Calculated properties

* Pd1 Zn3 [I4/mmm, no. 139], (100) surface, d_slab = 5.5 Å: r²SCAN electron work function 4.37 eV
* Gd1 Ge1 Sc1 [I4/mmm, no. 139], (100) surface, d_slab = 8.4 Å: r²SCAN electron work function 3.44 eV
* Co1 Pt3 [Pmmm, no. 47], (110) surface, d_slab = 8.8 Å: HSE electron work function 5.29 eV
* La3IrNi2Zn3, (10-10) film, about 12 Å thick (on the ordered crystal's own axes), with Ce for the outermost La: GGA-PBEsol electron work function 2.96 eV
* Pd3 Sb2 [Ibam, no. 72], (010) surface, d_slab = 21.7 Å: DFT-LDA electron work function 4.65 eV
* ordered Ta0.5Nb0.5Mo [Cmm2, no. 35], (010) surface, d_slab = 11.4 Å: r²SCAN+SOC electron work function 4.62 eV
* Rb2AcOsO6 [Fm-3m], (110) surface, 6.1 Å film: HSE electron work function 3.27 eV
* Re1 S3 Se1 W1 [Cm, no. 8], atomically thin sheet, number of layers: 2: rVV10 (remark: doubtful) electron work function 4.24 eV
* Mo2 V1 [Cmcm, no. 63], (010) surface, d_slab = 13.0 Å: vdW-DF2 electron work function 4.74 eV
* Ge2 Pt1 Rh1 [Pmn2_1, no. 31], (010) surface, d_slab = 16.6 Å: r²SCAN+SOC electron work function 4.81 eV
* Ag5 Au1 Y6 [P2/m, no. 10], (001) surface, d_slab = 7.6 Å: BEEF-vdW electron work function 3.46 eV
* Cu5 Pd6 Ta1, (010) slab, ~12 Å thick ({110} of the parent tetragonal lattice), outermost Cu replaced by Au: HSE electron work function 4.85 eV
* CuAuO2 [P63/mmc], (10-10) surface, 10.3 Å film: r²SCAN electron work function 6.01 eV
* Bi1 Se4 Te1 [P-1, no. 2], atomically thin sheet, 1 ML: rVV10 electron work function 5.87 eV
* LaRu2SiAs [I4mm], (100) surface, 6.3 Å film: SG4 electron work function 3.89 eV
* Co2 Sc1 Ti1, (110) slab, thickness of about 8 Å, with substitution of the outermost Sc by Lu: HSE electron work function 3.78 eV
* Ga1 N2 P1 Zr4 [P-6m2, no. 187], (11-20) surface, d_slab = 8.3 Å: BEEF-vdW electron work function 3.40 eV
* YNi2Ge [P63/mmc], (10-10) surface, 7.0 Å film: GGA-PBEsol electron work function 3.49 eV
* Ba2 In4 Ir1 Pd1 [Amm2, no. 38], (010) surface, d_slab = 11.3 Å: r²SCAN+SOC electron work function 3.44 eV
* Ag5 Pt2 [C2/m, no. 12], (100) surface, d_slab = 8.9 Å: vdW-DF2 electron work function 5.42 eV
* Co2 Ni8 Pt1 [C2/m, no. 12], (100) surface, d_slab = 18.4 Å: HSEsol electron work function 4.11 eV
* Co2 Cu3 Ti3 [P-62m, no. 189], (10-10) surface, d_slab = 11.2 Å: HSE electron work function 3.83 eV
* Ba1 Ni2 Si1 [Pmmn, no. 59], (100) surface, d_slab = 4.0 Å: r²SCAN electron work function 2.74 eV
* Au1 Ca2 Pt1 [P2_1/m, no. 11], (010) surface, d_slab = 8.8 Å: HSE electron work function 2.97 eV
* Ag1 La1 Pb1, (11-20) slab, thickness: approx. 7 Å: r²SCAN electron work function 3.78 eV
* Ca1 Ga2 Ru1 [Pnma, no. 62], (010) surface, d_slab = 10.2 Å: HISS electron work function 3.98 eV
* Pt, (111) slab, thickness of about 9 Å, with substitution of the outermost Pt by Co: HSE (remark: doubtful: the cells may be in different spin or electronic states, so their differences needn't come from the stated change) electron work function 4.47 eV
* Pd1 Te4 V1 [Cm, no. 8], atomically thin sheet, 1 ML: MS0 (remark: doubtful) electron work function 4.70 eV
* Sn1 V2 [I4/mmm, no. 139], (100) surface, d_slab = 4.8 Å: mBEEF electron work function 3.98 eV
* Al3 Ca3 Ir1 Si2 [P-62m, no. 189], (10-10) surface, d_slab = 11.8 Å: rev-vdW-DF2 electron work function 2.97 eV
* Ba1 Rh2 Sb1 [R-3m, no. 166], (10-10) surface, d_slab = 6.5 Å: r²SCAN electron work function 3.57 eV
* Au3 Bi2 Sn2 [C2/m, no. 12], (110) surface, d_slab = 12.1 Å: r²SCAN electron work function 4.47 eV